DFT results

Crystal	Symmetry	Case	Theory	Result
O interstitial at the (110) twin boundary of MnP-type NiSi	-	1.47 solute atoms per nm²	r2SCAN	closest O-Si approach 1.76 Å; oxygen solute charge by Bader partitioning -1.77 e; dilation normal to the GB plane relative to the clean GB 0.08 Å
trimolybdenum silicide (Mo$_3$Si)	Pm$\bar{3}$n, cubic	O interstitial, most stable site, O next to 1 Si and 3 Mo	r2SCAN	d$_{min}$(O-Si) 1.67 Å; d$_{min}$(O-Mo) 2.01 Å; shortest distance from O to any Si site of the undistorted host lattice 1.30 Å